Relaxed structures from a DFT study of interstitial H near the interface of Al2SiO5 on GaN(0001)

They can include metastable forms and reference structures, such as a clean host or a free molecule. Learned potentials proposed many of the starting structures, and made any amorphous part.

A periodic cell (Al30Ga75H5N75O76Si15, charge -1), relaxed in r2SCAN:
276
Lattice="11.4785 0 0 -0.4415 11.47 0 0.5053 -0.5656 23.5528" pbc="T T T"
N 3.581 0.933 0.034
N 0.996 10.123 0.041
N 0.475 1.661 0.065
N 2.691 3.966 0.052
N 8.058 5.547 0.079
N 10.283 7.834 0.061
N 7.233 8.596 0.052
N 9.385 10.86 0.085
Ga 8.458 0.707 0.514
Ga 5.383 1.493 0.492
Ga 4.513 4.506 0.545
Ga 3.637 7.546 0.516
Ga 7.564 3.729 0.559
Ga 1.389 5.286 0.589
Ga 9.864 5.993 0.608
Ga 5.844 9.827 0.566
Ga 2.817 10.56 0.596
Ga 2.249 2.217 0.714
Ga 10.691 2.998 0.658
Ga 6.672 6.815 0.652
Ga 0.593 8.312 0.674
Ga 8.937 9.065 0.732
Ga -0.323 11.374 0.727
N 8.475 0.675 2.49
N 5.405 1.427 2.472
N 7.611 3.728 2.52
N 4.566 4.442 2.474
N 1.332 5.275 2.499
N 3.626 7.638 2.46
N 5.857 9.881 2.528
N 2.302 2.238 2.634
N 10.684 2.961 2.598
N 9.794 6.035 2.566
N 6.675 6.795 2.601
N 0.587 8.302 2.604
N 8.948 9.085 2.647
N 2.753 10.641 2.555
N -0.336 11.373 2.643
Ga 5.843 3.212 3.148
Ga 6.718 0.178 3.172
Ga 3.635 0.951 3.195
Ga 8.914 2.456 3.178
Ga 2.774 4.123 3.227
Ga 11.114 4.76 3.201
Ga 8.016 5.529 3.184
Ga 4.83 6.254 3.205
Ga 10.293 7.802 3.231
Ga 7.146 8.57 3.207
Ga 4.079 9.358 3.162
Ga 1.011 10.09 3.237
Ga 9.359 10.885 3.228
Ga 0.55 1.707 3.254
Ga 1.965 6.971 3.258
H 3.186 5.77 3.868
N 6.72 0.18 5.138
N 8.925 2.46 5.139
N 5.832 3.229 5.119
N 8.06 5.521 5.149
N 4.072 9.342 5.138
N 3.634 0.918 5.162
N 0.534 1.687 5.205
N 2.734 3.938 5.215
N 11.15 4.757 5.158
N 4.998 6.3 5.19
N 1.836 7.091 5.233
N 10.262 7.83 5.186
N 7.163 8.598 5.165
N 0.985 10.125 5.192
N 9.365 10.889 5.176
Ga 11.572 -0.091 5.831
Ga 8.483 0.687 5.793
Ga 5.389 1.456 5.774
Ga 2.308 2.183 5.829
Ga 10.692 2.979 5.785
Ga 7.595 3.737 5.762
Ga 4.504 4.515 5.771
Ga 1.446 5.271 5.796
Ga 9.828 6.034 5.775
Ga 6.734 6.804 5.786
Ga 3.642 7.551 5.795
Ga 0.542 8.353 5.844
Ga 8.925 9.099 5.795
Ga 5.826 9.86 5.785
Ga 2.758 10.607 5.815
N 8.498 0.686 7.749
N 5.382 1.46 7.73
N 10.698 2.977 7.744
N 7.602 3.733 7.724
N 4.507 4.509 7.737
N 9.837 6.039 7.728
N 6.719 6.801 7.744
N 5.826 9.868 7.747
N 11.565 -0.097 7.805
N 2.303 2.189 7.808
N 1.436 5.274 7.757
N 3.647 7.563 7.753
N 0.561 8.366 7.807
N 8.931 9.096 7.757
N 2.748 10.61 7.791
Ga 6.716 0.195 8.342
Ga 8.059 5.533 8.312
Ga 3.643 0.914 8.415
Ga 0.519 1.694 8.402
Ga 8.937 2.474 8.372
Ga 5.823 3.248 8.36
Ga 2.754 4 8.387
Ga 11.156 4.76 8.36
Ga 4.95 6.281 8.396
Ga 1.889 7.06 8.388
Ga 10.271 7.826 8.373
Ga 7.158 8.584 8.369
Ga 4.071 9.324 8.428
Ga 9.349 10.866 8.431
Ga 0.99 10.141 8.481
N 8.077 5.549 10.243
N 6.713 0.228 10.27
N 8.948 2.49 10.339
N 5.817 3.265 10.312
N 11.168 4.755 10.319
N 1.899 7.056 10.331
N 10.305 7.815 10.317
N 7.145 8.573 10.312
N 3.64 0.911 10.391
N 0.499 1.691 10.372
N 2.743 4.004 10.365
N 4.941 6.26 10.364
N 4.072 9.3 10.386
N 9.309 10.857 10.418
N 0.98 10.173 10.507
Ga 7.599 3.796 10.849
Ga 5.404 1.467 10.934
Ga 2.288 2.204 10.884
Ga 9.833 6.041 10.858
Ga 6.718 6.78 10.89
Ga 0.585 8.322 10.95
Ga 5.845 9.886 10.899
Ga 8.439 0.715 10.968
Ga 10.697 3.007 10.981
Ga 4.502 4.508 11.04
Ga 1.438 5.301 10.957
Ga 8.908 9.019 11.021
Ga 11.484 -0.064 11.062
Ga 3.644 7.524 11.115
Ga 2.819 10.589 11.123
H 9.011 8.654 12.502
O 6.017 10.356 12.608
O 7.572 3.843 12.7
O 9.795 5.686 12.709
O 6.842 6.42 12.682
O 8.346 1.099 12.84
O 5.451 1.823 12.795
O 2.233 2.102 12.75
O 0.967 8.179 12.767
O 11.082 0.383 12.92
O 11.099 3.166 12.893
O 4.164 4.172 12.916
O 1.194 5.461 12.865
O 3.576 7.088 12.9
O 3.314 10.427 12.89
Al 7.105 2.275 13.402
Al 0.617 1.788 13.517
Al 11.146 4.843 13.485
Al 8.19 5.44 13.505
Al 3.865 2.252 13.602
Al 2.152 6.675 13.789
Al 9.501 0.21 13.907
O 8.141 10.115 14.022
Si 6.453 10.095 14.099
Si 0.555 8.833 14.19
Al 6.353 7.057 14.286
Si 4.276 4.778 14.446
O 1.33 10.225 14.435
Si 2.875 10.803 14.378
O 10.496 8.896 14.478
O 3.463 0.901 14.639
O 8.129 7.052 14.624
O 5.946 8.665 14.632
O 5.559 5.612 14.85
O 8.747 4.492 14.883
Al 8.836 8.651 14.851
O 7.086 2.425 15.069
O 4.078 3.265 15.135
O 2.951 5.531 15.101
O 1.161 7.559 15.094
O 6.468 -0.262 15.156
O 0.793 1.736 15.191
O 11.198 5.261 15.259
O 9.722 0.786 15.489
O 3.549 10.284 15.843
Si 9.768 4.77 16.024
Al 0.099 6.767 16.44
O 8.642 9.266 16.42
Al 5.612 -0.352 16.65
Al 1.051 0.819 16.569
Si 6.651 2.446 16.564
O 5.279 1.537 16.827
Al 3.601 2.422 16.75
O 10.125 3.382 16.838
O 0.756 10.575 16.869
Al 9.482 1.416 17.038
O 1.79 3.524 16.957
Al 2.793 5.069 16.968
O 9.704 6.127 16.951
O 6.607 3.899 17.212
O 2.677 0.985 17.298
O 1.464 6.191 17.421
O 11.158 8.156 17.418
Al 2.655 10.648 17.392
O 7.736 1.581 17.494
Al 0.253 3.248 17.693
O 3.889 6.62 17.685
O 6.715 6.794 17.715
O 4.011 3.901 17.751
Si 8.149 9.72 17.834
O 6.533 10.142 17.752
O 11.323 1.4 17.879
Si 0.388 9.435 17.981
O 9.359 -0.26 18.249
Al 8.434 6.74 18.227
O 2.025 9.07 18.2
O 4.211 10.823 18.212
Si 5.326 6.907 18.509
Al 2.412 7.337 18.454
Al 5.569 4.086 18.593
O 8.444 8.453 18.813
O 11.325 4.103 19.152
O 8.826 5.295 19.247
O 4.966 8.315 19.25
Al 5.444 10.072 19.211
O 11.239 10.217 19.209
Al 10.746 0.174 19.258
O 9.183 2.525 19.298
Al 7.555 1.72 19.365
O 5.392 5.594 19.533
O 6.212 2.809 19.618
Si 9.752 4.058 19.619
O 7.091 0.081 19.964
O 2.047 6.962 20.05
O 10.677 0.906 20.915
O 5.348 10.024 21.067
O 10.093 3.766 21.246
O 1.733 -0.385 21.303
O 7.71 1.999 21.294
O 1.417 2.554 21.279
O 2.318 4.723 21.275
O 9.377 7.305 21.296
O 6.353 7.503 21.33
O 2.923 9.044 21.343
O 8.04 9.847 21.337
O 4.616 2.632 21.381
O 0.23 5.997 21.436
O 0.229 8.632 21.449
Si 6.255 2.937 21.49
Al 0.441 4.22 21.532
O 6.709 4.481 21.47
Al 5.678 5.877 21.505
Si 2.433 6.348 21.483
O 4.058 6.682 21.468
Al 4.604 8.443 21.525
Si 6.755 10.794 21.475
Al 9.449 2.118 21.6
Al 7.925 8.134 21.711
Al 0.839 0.986 21.767
Al 3.048 3.203 21.768
Si 1.515 9.578 21.82
Si 10.864 7.3 21.856
H 4.029 0.375 22.567
H 8.511 4.996 22.612
H 9.896 10.216 22.619
N 7.181 -0.343 23.245
N 2.308 6.519 23.333
N 6.327 2.676 23.373
N 9.464 1.917 23.462
N 11.662 4.15 23.467
N 5.469 5.716 23.496
N 4.631 8.754 23.467

A periodic cell (Al30Ga75H5N75O76Si15, charge -1), relaxed in r2SCAN:
276
Lattice="11.4785 0 0 -0.4415 11.47 0 0.5053 -0.5656 23.5528" pbc="T T T"
N 3.584 0.936 0.034
N 0.987 10.134 0.027
N 0.467 1.663 0.07
N 2.676 3.947 0.095
N 8.041 5.57 0.112
N 10.296 7.837 0.052
N 9.39 10.884 0.08
Ga 8.433 0.702 0.494
Ga 5.403 1.47 0.477
Ga 7.566 3.748 0.562
Ga 4.497 4.484 0.562
Ga 1.417 5.304 0.626
Ga 9.852 6.006 0.608
Ga 3.713 7.544 0.565
Ga 0.6 8.319 0.641
Ga 5.804 9.605 0.641
Ga 2.805 10.568 0.583
Ga 2.238 2.188 0.698
Ga 10.685 3.002 0.662
Ga 6.61 6.89 0.667
Ga 8.963 9.084 0.712
Ga -0.331 11.377 0.716
H 5.43 8.036 1.309
N 8.478 0.679 2.487
N 5.4 1.447 2.476
N 7.606 3.72 2.533
N 4.513 4.494 2.549
N 2.296 2.182 2.626
N 10.696 2.968 2.608
N 1.426 5.281 2.585
N 9.839 6.024 2.578
N 3.58 7.54 2.58
N 0.555 8.325 2.586
N 8.946 9.088 2.64
N 5.858 9.908 2.602
N 2.76 10.608 2.556
N -0.342 11.368 2.639
N 6.764 6.758 2.655
Ga 6.721 0.2 3.18
Ga 3.654 0.914 3.191
Ga 8.916 2.45 3.175
Ga 5.834 3.226 3.159
Ga 2.757 3.993 3.19
Ga 11.15 4.756 3.217
Ga 8.071 5.495 3.205
Ga 4.954 6.288 3.174
Ga 1.864 7.048 3.246
Ga 10.271 7.806 3.227
Ga 7.152 8.572 3.215
Ga 4.085 9.324 3.184
Ga 1.008 10.102 3.232
Ga 9.349 10.883 3.222
Ga 0.533 1.687 3.254
N 8.931 2.451 5.141
N 5.837 3.224 5.13
N 4.948 6.281 5.146
N 6.726 0.185 5.155
N 3.636 0.922 5.16
N 0.543 1.684 5.205
N 2.747 3.98 5.159
N 11.15 4.748 5.17
N 8.065 5.504 5.173
N 1.862 7.051 5.199
N 10.271 7.819 5.185
N 7.163 8.584 5.178
N 4.071 9.342 5.159
N 0.991 10.111 5.189
N 9.369 10.88 5.177
Ga 11.577 -0.102 5.831
Ga 8.489 0.68 5.801
Ga 5.395 1.45 5.783
Ga 2.317 2.2 5.809
Ga 10.691 2.967 5.79
Ga 7.603 3.721 5.774
Ga 4.514 4.502 5.772
Ga 1.436 5.259 5.801
Ga 9.828 6.026 5.787
Ga 6.716 6.786 5.765
Ga 3.643 7.557 5.796
Ga 0.555 8.334 5.833
Ga 8.929 9.089 5.799
Ga 5.833 9.861 5.785
Ga 2.758 10.61 5.82
N 5.382 1.455 7.736
N 10.7 2.968 7.747
N 7.604 3.721 7.733
N 4.505 4.503 7.732
N 9.838 6.031 7.735
N 6.707 6.787 7.726
N 3.646 7.555 7.749
N 5.828 9.862 7.749
N 11.569 -0.106 7.804
N 8.503 0.678 7.755
N 2.308 2.195 7.787
N 1.439 5.265 7.754
N 0.57 8.351 7.792
N 8.935 9.086 7.759
N 2.748 10.608 7.793
Ga 6.719 0.189 8.345
Ga 8.055 5.526 8.309
Ga 3.642 0.913 8.414
Ga 0.525 1.687 8.397
Ga 8.94 2.464 8.38
Ga 5.823 3.24 8.366
Ga 2.757 3.995 8.395
Ga 11.156 4.75 8.364
Ga 4.947 6.273 8.4
Ga 1.893 7.05 8.393
Ga 10.277 7.817 8.373
Ga 7.156 8.572 8.36
Ga 4.072 9.319 8.426
Ga 9.352 10.857 8.434
Ga 0.993 10.13 8.479
N 8.076 5.543 10.24
N 6.713 0.221 10.271
N 8.95 2.482 10.344
N 5.815 3.259 10.315
N 11.17 4.747 10.319
N 1.899 7.047 10.33
N 10.309 7.808 10.313
N 7.144 8.562 10.304
N 3.638 0.906 10.389
N 0.503 1.683 10.366
N 2.744 3.997 10.367
N 4.94 6.252 10.364
N 4.072 9.291 10.382
N 9.31 10.848 10.419
N 0.98 10.163 10.501
Ga 5.404 1.459 10.938
Ga 2.288 2.197 10.889
Ga 7.6 3.789 10.852
Ga 9.833 6.033 10.857
Ga 6.718 6.773 10.891
Ga 5.846 9.877 10.895
Ga 8.439 0.706 10.971
Ga 10.7 2.998 10.984
Ga 4.503 4.502 11.049
Ga 1.437 5.293 10.964
Ga 0.585 8.314 10.952
Ga 8.907 9.008 11.016
Ga 11.486 -0.072 11.061
Ga 3.643 7.517 11.118
Ga 2.819 10.582 11.122
H 8.999 8.633 12.494
O 6.014 10.346 12.604
O 7.571 3.834 12.701
O 9.794 5.676 12.706
O 6.84 6.41 12.682
O 8.346 1.089 12.84
O 5.452 1.815 12.797
O 2.232 2.095 12.752
O 0.965 8.17 12.764
O 11.083 0.375 12.915
O 11.1 3.156 12.893
O 4.162 4.163 12.918
O 1.191 5.45 12.867
O 3.572 7.077 12.899
O 3.312 10.413 12.888
Al 7.106 2.266 13.408
Al 0.616 1.777 13.522
Al 11.143 4.833 13.491
Al 8.191 5.433 13.506
Al 3.865 2.24 13.607
Al 2.152 6.66 13.796
Al 9.501 0.195 13.904
O 8.138 10.102 14.012
Si 6.45 10.085 14.096
Si 0.552 8.821 14.188
Al 6.353 7.047 14.288
O 1.329 10.21 14.433
Si 2.875 10.788 14.379
Si 4.276 4.766 14.452
O 10.491 8.891 14.465
O 3.461 0.886 14.634
O 8.129 7.043 14.621
O 5.942 8.655 14.626
O 5.561 5.6 14.848
O 8.752 4.483 14.879
Al 8.835 8.642 14.851
O 7.091 2.416 15.074
O 4.079 3.252 15.137
O 2.952 5.521 15.103
O 1.153 7.545 15.091
O 6.466 -0.272 15.152
O 0.792 1.723 15.194
O 11.2 5.247 15.262
O 9.72 0.771 15.483
O 3.55 10.271 15.841
Si 9.768 4.757 16.027
Al 0.096 6.756 16.447
O 8.638 9.266 16.414
Al 1.057 0.814 16.577
Si 6.658 2.442 16.572
Al 5.617 -0.361 16.654
O 5.287 1.53 16.829
Al 3.609 2.415 16.76
O 10.119 3.365 16.834
O 0.762 10.569 16.869
Al 9.483 1.391 17.035
O 1.788 3.516 16.96
Al 2.791 5.062 16.978
O 9.704 6.116 16.951
O 6.605 3.898 17.213
O 2.684 0.978 17.3
O 1.464 6.187 17.424
O 11.153 8.154 17.408
Al 2.659 10.637 17.394
O 7.748 1.589 17.506
Al 0.248 3.24 17.691
O 3.888 6.613 17.689
O 6.716 6.783 17.712
O 6.536 10.145 17.749
O 4.012 3.896 17.753
Si 8.148 9.715 17.831
O 11.321 1.392 17.881
Si 0.388 9.427 17.979
O 9.363 -0.267 18.242
Al 8.433 6.729 18.233
O 2.023 9.059 18.2
O 4.214 10.816 18.211
Si 5.328 6.904 18.511
Al 2.414 7.328 18.467
Al 5.57 4.084 18.598
O 8.443 8.445 18.805
O 11.32 4.105 19.137
O 8.827 5.287 19.249
O 4.974 8.317 19.239
Al 5.451 10.079 19.219
O 11.238 10.21 19.206
Al 10.741 0.164 19.267
O 9.181 2.526 19.343
Al 7.548 1.724 19.382
O 5.392 5.591 19.535
O 6.197 2.804 19.621
Si 9.762 4.061 19.636
O 7.081 0.087 19.968
O 2.041 6.935 20.056
O 10.675 0.906 20.918
O 5.348 10.021 21.066
O 9.396 7.297 21.244
O 1.725 -0.373 21.297
O 7.7 2.01 21.309
O 1.419 2.563 21.307
O 10.12 3.774 21.263
O 2.328 4.723 21.316
O 6.357 7.498 21.342
O 2.905 9.051 21.296
O 8.047 9.858 21.294
O 4.622 2.652 21.412
O 0.227 8.634 21.439
Si 6.262 2.95 21.509
O 6.74 4.484 21.456
Al 5.677 5.867 21.506
O 0.241 5.993 21.453
Si 2.445 6.35 21.501
O 4.06 6.694 21.457
Al 4.588 8.451 21.523
Si 6.756 10.79 21.488
Al 9.444 2.128 21.595
Al 0.455 4.226 21.579
Al 7.947 8.142 21.669
Al 0.829 0.993 21.77
Al 3.052 3.206 21.802
Si 10.865 7.299 21.842
Si 1.509 9.586 21.8
H 4.036 0.365 22.567
H 8.481 5.029 22.645
H 9.894 10.23 22.615
N 7.188 -0.332 23.229
N 6.326 2.678 23.406
N 2.328 6.517 23.362
N 4.56 8.775 23.436
N 9.465 1.93 23.466
N 11.682 4.166 23.519
N 5.431 5.634 23.454
N 7.831 8.046 23.535

A periodic cell (Al30Ga75H5N75O76Si15, net moment 1 μB), relaxed in r2SCAN:
276
Lattice="11.4785 0 0 -0.4415 11.47 0 0.5053 -0.5656 23.5528" pbc="T T T"
N 3.595 0.912 0.03
N 7.242 8.611 0.04
N 0.998 10.139 0.038
N 0.468 1.66 0.057
N 2.697 3.93 0.063
N 8.088 5.55 0.077
N 10.282 7.844 0.059
N 9.385 10.871 0.077
Ga 8.462 0.724 0.499
Ga 5.388 1.495 0.497
Ga 7.575 3.733 0.549
Ga 3.642 7.52 0.528
Ga 10.693 3.005 0.648
Ga 4.508 4.516 0.571
Ga 1.441 5.296 0.626
Ga 9.889 6.003 0.61
Ga 6.714 6.829 0.621
Ga 0.582 8.336 0.647
Ga 5.851 9.831 0.564
Ga 2.823 10.546 0.592
Ga 2.246 2.177 0.684
Ga 8.941 9.08 0.721
Ga -0.329 11.378 0.717
H 3.15 5.885 1.35
N 8.477 0.686 2.482
N 5.402 1.444 2.48
N 7.604 3.739 2.517
N 5.855 9.883 2.531
N 2.296 2.19 2.612
N 10.693 2.975 2.594
N 4.522 4.492 2.561
N 1.413 5.287 2.605
N 9.828 6.037 2.57
N 6.729 6.81 2.58
N 3.63 7.583 2.565
N 0.569 8.329 2.584
N 8.953 9.098 2.638
N 2.762 10.62 2.556
N -0.34 11.376 2.636
Ga 6.723 0.188 3.171
Ga 3.649 0.926 3.197
Ga 8.915 2.464 3.175
Ga 5.843 3.223 3.167
Ga 2.754 3.992 3.201
Ga 11.132 4.76 3.224
Ga 8.049 5.525 3.182
Ga 4.956 6.289 3.182
Ga 1.887 7.063 3.243
Ga 10.28 7.813 3.231
Ga 7.162 8.593 3.207
Ga 4.091 9.359 3.191
Ga 1.01 10.112 3.236
Ga 9.356 10.895 3.226
Ga 0.533 1.698 3.252
N 6.726 0.182 5.134
N 8.929 2.462 5.133
N 5.84 3.228 5.127
N 8.053 5.524 5.142
N 4.954 6.289 5.139
N 3.636 0.93 5.157
N 0.544 1.693 5.198
N 2.749 3.987 5.159
N 11.145 4.756 5.169
N 1.874 7.062 5.187
N 10.275 7.827 5.179
N 7.163 8.593 5.16
N 4.079 9.355 5.153
N 0.994 10.119 5.186
N 9.37 10.889 5.173
Ga 11.579 -0.092 5.832
Ga 8.489 0.689 5.796
Ga 5.397 1.453 5.781
Ga 2.316 2.207 5.816
Ga 10.691 2.974 5.793
Ga 7.604 3.736 5.769
Ga 4.516 4.508 5.775
Ga 1.436 5.269 5.798
Ga 9.821 6.036 5.782
Ga 6.715 6.799 5.772
Ga 3.65 7.568 5.799
Ga 0.561 8.341 5.833
Ga 8.931 9.098 5.797
Ga 5.838 9.867 5.794
Ga 2.76 10.62 5.825
N 8.502 0.686 7.746
N 5.386 1.46 7.729
N 10.701 2.975 7.743
N 7.606 3.732 7.723
N 4.507 4.51 7.728
N 1.44 5.273 7.747
N 9.835 6.037 7.725
N 6.709 6.796 7.723
N 3.65 7.562 7.746
N 5.832 9.868 7.748
N 11.572 -0.098 7.799
N 2.309 2.202 7.785
N 0.573 8.356 7.786
N 8.935 9.092 7.752
N 2.752 10.614 7.79
Ga 6.721 0.196 8.347
Ga 8.056 5.533 8.313
Ga 3.645 0.92 8.415
Ga 0.527 1.694 8.398
Ga 8.94 2.472 8.378
Ga 5.826 3.247 8.364
Ga 2.757 4.003 8.396
Ga 11.156 4.758 8.362
Ga 4.949 6.28 8.404
Ga 1.895 7.056 8.395
Ga 10.278 7.823 8.369
Ga 7.16 8.579 8.366
Ga 4.075 9.326 8.43
Ga 9.353 10.865 8.429
Ga 0.995 10.136 8.478
N 8.077 5.547 10.239
N 6.715 0.225 10.27
N 8.951 2.488 10.339
N 5.817 3.264 10.312
N 11.171 4.753 10.314
N 1.901 7.052 10.329
N 10.311 7.811 10.307
N 7.148 8.567 10.306
N 3.642 0.912 10.386
N 0.506 1.69 10.363
N 2.745 4.003 10.366
N 4.942 6.258 10.363
N 4.074 9.297 10.383
N 9.313 10.854 10.41
N 0.983 10.168 10.495
Ga 5.407 1.464 10.939
Ga 2.291 2.203 10.889
Ga 7.601 3.793 10.854
Ga 9.835 6.038 10.859
Ga 6.721 6.777 10.894
Ga 5.848 9.882 10.899
Ga 8.442 0.711 10.966
Ga 10.702 3.004 10.982
Ga 4.505 4.506 11.049
Ga 1.437 5.298 10.965
Ga 0.586 8.319 10.951
Ga 8.913 9.015 11.013
Ga 11.49 -0.067 11.055
Ga 3.644 7.522 11.119
Ga 2.821 10.588 11.121
H 9.023 8.65 12.492
O 6.016 10.349 12.608
O 7.574 3.832 12.702
O 9.795 5.676 12.706
O 6.84 6.407 12.681
O 8.352 1.085 12.835
O 5.457 1.816 12.799
O 2.236 2.091 12.752
O 0.964 8.178 12.762
O 11.091 0.372 12.908
O 11.102 3.157 12.889
O 4.164 4.163 12.919
O 1.19 5.453 12.868
O 3.574 7.077 12.898
O 3.312 10.43 12.887
Al 7.113 2.262 13.409
Al 0.618 1.778 13.518
Al 11.143 4.833 13.492
Al 8.192 5.431 13.508
Al 3.869 2.24 13.606
Al 2.155 6.659 13.796
Al 9.508 0.183 13.889
O 8.14 10.094 14.017
Si 6.453 10.082 14.098
Si 0.554 8.824 14.189
Al 6.353 7.046 14.286
O 1.335 10.211 14.441
Si 2.877 10.794 14.381
Si 4.281 4.766 14.452
O 10.495 8.892 14.478
O 3.465 0.893 14.647
O 8.129 7.038 14.62
O 5.94 8.654 14.628
O 8.753 4.48 14.882
O 5.564 5.6 14.852
Al 8.837 8.636 14.854
O 7.112 2.405 15.079
O 4.09 3.252 15.139
O 2.953 5.515 15.104
O 1.158 7.544 15.089
O 6.475 -0.274 15.158
O 0.791 1.731 15.192
O 11.196 5.246 15.269
O 9.732 0.755 15.468
O 3.555 10.276 15.844
Si 9.764 4.756 16.033
Al 0.099 6.756 16.439
O 8.631 9.237 16.426
Al 5.615 -0.37 16.65
Al 1.064 0.826 16.574
Si 6.674 2.443 16.573
O 5.307 1.526 16.84
Al 3.629 2.405 16.753
O 10.108 3.367 16.855
O 0.76 10.579 16.876
Al 9.496 1.378 17.011
O 1.776 3.516 16.971
Al 2.783 5.05 16.969
O 9.699 6.113 16.961
O 6.613 3.898 17.215
O 2.69 0.982 17.302
O 1.466 6.185 17.422
O 11.157 8.151 17.407
Al 2.658 10.641 17.393
O 7.775 1.607 17.519
Al 0.239 3.245 17.705
O 3.895 6.617 17.691
O 6.715 6.792 17.725
O 4.013 3.892 17.751
Si 8.145 9.707 17.836
O 6.532 10.135 17.756
O 11.312 1.393 17.883
Si 0.39 9.427 17.975
O 9.363 -0.273 18.238
Al 8.435 6.74 18.231
O 2.026 9.061 18.195
O 4.211 10.813 18.215
Al 2.415 7.331 18.447
Si 5.326 6.907 18.516
Al 5.57 4.085 18.591
O 8.441 8.451 18.83
O 11.315 4.105 19.161
Al 5.443 10.071 19.218
O 11.242 10.198 19.212
Al 10.749 0.153 19.254
O 8.824 5.309 19.274
O 4.967 8.311 19.273
Al 7.544 1.72 19.377
O 9.166 2.539 19.435
O 5.395 5.59 19.543
O 6.209 2.816 19.63
Si 9.758 4.086 19.662
O 7.084 0.076 19.957
O 2.064 6.96 20.049
O 10.682 0.896 20.907
O 5.352 10.024 21.086
O 1.749 -0.376 21.297
O 7.669 1.96 21.339
O 1.414 2.561 21.292
O 10.118 3.801 21.29
O 2.329 4.724 21.303
O 9.386 7.311 21.293
O 6.363 7.501 21.334
O 8.046 9.867 21.341
O 4.617 2.613 21.4
O 0.248 6.007 21.447
O 2.935 9.041 21.358
Al 9.438 2.133 21.543
Si 6.248 2.929 21.505
O 6.715 4.47 21.488
Al 5.691 5.872 21.484
Si 2.436 6.354 21.485
O 4.067 6.672 21.49
Al 4.615 8.433 21.523
O 0.239 8.64 21.45
Si 6.755 10.808 21.478
Al 0.461 4.23 21.565
Al 7.934 8.149 21.69
Al 0.834 0.986 21.755
Al 3.05 3.195 21.773
Si 1.525 9.587 21.813
Si 10.872 7.309 21.85
H 4.05 0.349 22.562
H 8.553 4.997 22.609
H 9.895 10.229 22.611
N 7.18 -0.342 23.256
N 2.295 6.546 23.327
N 9.471 1.931 23.436
N 6.319 2.689 23.413
N 11.707 4.168 23.514
N 5.511 5.716 23.5
N 4.634 8.727 23.495
